Calculated properties

With HSE06 on r²SCAN geometries, we obtain for an In atom (neighbours O at 2.05, 2.14, 2.29 and 2.41 Å; nearest metal Ga at 3.03 Å; 2.38 Å from the defect) with the most spin in its sphere at an O vacancy holding one H (charge 0; as H on metal; the missing O was bonded to 2 In, 1 Ga and 1 Zn; nearest metals In at 1.6 Å, Ga at 2.3 Å, Zn at 2.3 Å, In at 2.4 Å and Ga at 3.4 Å) in a-InGaZnO₄ (cooling rate 3 K/ps) (remark: a learned potential made the glass; it may ionize in a larger cell; this form is never the stable one in HSE06) a site-projected s spin magnetisation (PAW sphere) of 0.258 electrons, a p-electron spin moment of the atom within its PAW sphere of 0.105 electrons and a local d spin magnetization in the PAW sphere of -0.002 electrons.